Calculated properties

As2Ga3In3Sb4 (#25), Zn_{Ga} defect (site 1 of 3), 1 in 6; mBEEF (remark: doubtful: it includes the strain energy of another functional's geometry); ΔE_sub 0.47 eV
BaZn5 (Cmcm), Au substituting for Zn (site 2 of 3), 1 in 20; optB88-vdW; DOS within ~0.4 eV of EF 0.418 states/eV per atom
Hf2PtS6 (P-3m1), As substituting for S (site 3 of 3), 1 in 24; optB86b-vdW (remark: doubtful: it includes the strain energy of another functional's geometry); ΔE_sub 2.86 eV
CoZnZr (#189); PBEsol; lowest ω_opt(Γ) (< 0 if imaginary) 111.4 1/cm
(100) NNiSiSr surface (#129), 5.6 Å film; HSE06; WF 3.16 eV
(101) NiPtTa4 surface (#124), 5.9 Å film; BEEF-vdW; DOS within ~0.2 eV of EF 1.118 states/eV per atom
Ge2Ru2Sc (#139), V_{Ge}⁰ defect, 25-atom cell, from the pure elements; r2SCAN (remark: doubtful: the cell, or its vacuum, may be too small for this result); formation enthalpy 2.68 eV
CoB2O4 (C2/c), Sb substituting for Co, 12.5% Sb; r2SCAN (remark: not the ground state); total spin moment ms of the cell 20 Bohr magnetons; maximum atom-resolved spin moment 2.658 Bohr magnetons
FePt4Pd (P4/mmm), (110) surface, 5.8 Å film; HISS (remark: doubtful: it includes the strain energy of another functional's geometry); surface formation energy 1.99 J m⁻²
I (#5), Te_{I} defect (site 3 of 4), 1 in 24; HSE06+D3(BJ); calculated energy separation between the highest filled and lowest empty states 0.776 eV; total spin moment ms of the cell 1 Bohr magnetons; maximum atom-resolved spin moment 0.448 Bohr magnetons
CuO6WZn2 (#1), V_{O}⁰ defect (site 1 of 6), 30-atom cell; PBE0; total spin moment ms of the cell 1 Bohr magnetons; maximum atom-resolved spin moment 0.755 Bohr magnetons
2H delafossite AlCuO2, Ag_{Al} defect, 1 in 8; PBEsol (remark: doubtful); total spin moment ms of the cell 0.120 Bohr magnetons; maximum atom-resolved spin moment 0.038 Bohr magnetons
BaCuSn (C2/m), (010) surface, 4.4 Å film; PET-MAD-S 1.6 (machine-learned potential); surface formation energy 0.82 J m⁻²
Sc3CoIn2 (P4/mmm); LDA (remark: doubtful: it includes the strain energy of another functional's geometry); formation enthalpy -0.47 eV/atom
BeCrLa3S7 (#173), O_{i}⁰ defect, 24-atom cell; LDA+U+SOC (remark: not the ground state); calculated largest gap near EF 1.120 eV; calculated energy separation between the highest filled and lowest empty states 1.120 eV
Pd7Ti3 (#12); r2SCAN; cell length a 14.16 Å; b 3.919 Å; unit-cell edge length c 5.512 Å; theoretical density 9.888 g/cm³; mean NN distance 2.690 Å; conventional unit cell angle β 102.6 deg